Computed values

Q: What does mBEEF give for a N_P center in a sheet of CrPO₅ (1 of 4 replaced)?
A: The ionization potential is 7.88 eV.

Task: estimate the HSEsol result for KSmF₄(001) surface [No. 62] (film 7.7 angstroms in thickness).
Answer: ionization potential 7.76 eV

Q: What does vdW-DF2 give for Pb₄GeTe₅(110) surface [No. 79] (film 14.2 angstroms in thickness)?
A: The ionization potential is 4.88 eV.

Q: What does DFT-PBEsol give for Mg₂Cd₂S₃Te(112̄0) surface [No. 156] (film 10.5 angstroms in thickness)?
A: The ionization potential is 5.35 eV.